Simulation summary

Formula & Symmetry & Method & Formation enthalpy [eV atom⁻¹] \\
\hline
W3Te2S4 & P1 & RPA@r2SCAN & -0.68 \\
ZnCo2Ga & Fm-3m & DFT-PBEsol & -0.21 \\